Simulation summary

## Dion–Jacobson layered perovskite CsBiNb₂O₇
HSE06 results
electronic dielectric constant: 4.17
lowest optical phonon frequency at Γ: 35 cm^-1
highest zone-centre phonon wavenumber with the longitudinal-optical (LO) correction: 973 cm^-1

## rhombohedral CaYAs₂ in R3̄m
r2SCAN results
ρ_calc: 4.49 g/cc
ΔE vs. competing phases: 142 meV per atom
cohesive energy per atom: 4.40 eV/atom
Fermi-level density of states: 0.68 per eV per atom

## rhombohedral RbSbTe₂ in R3̄m
r2SCAN+rVV10 results
calculated band gap Eg: 0.95 eV

## monoclinic barium tetrafluoroborate in C2/m
r2SCAN+rVV10 results
E_f: -3.54 eV/atom

## cubic NiIrZn₂ in Fm3̄m, compare: structure
LDA against the same structure results
ΔE (LDA) relative to the lower-lying structure reported for this attempt: 16 meV per atom

## cubic Rb₂CuSbCl₆ in Fm3̄m
r2SCAN+rVV10 results
m*_DOS,e: 0.96 m_e
m*e along the lightest axis: 0.38 m_e
electron effective mass in the heaviest direction: 0.38 m_e
vertical energy gap from the conduction band edge to the next band up: 2.21 eV
density of states effective mass of holes mdh: 1.14 m_e
smallest principal effective mass of holes: 0.43 m_e

## Ba2RuH5 in I4mm
r2SCAN results
volume per atom: 16.1 Å^3/atom

## tetragonal PbAl₂Te₄ in I422
r2SCAN+rVV10 results
lowest optical phonon frequency at Γ: -36 cm^-1
highest zone-centre phonon wavenumber with the longitudinal-optical (LO) correction: 348 cm^-1

## monoclinic CaTiOF₄ in P2₁/c
r2SCAN results
volume per atom: 13.9 Å^3/atom

## tetragonal In₂Sn₃I₂ in P4̄m2
r2SCAN+rVV10 results
ρ_calc: 5.17 g/cc
ΔE vs. competing phases: 74 meV per atom
cohesive energy per atom: 2.88 eV/atom

## tetragonal Ga₂TeSe₄ in I4/m
r2SCAN+rVV10 results
E_f: -0.51 eV/atom

## trigonal YBe₄Al₄P₈ in P3̄m1
r2SCAN results
net magnetic moment μ: 0.00 Bohr magnetons per atom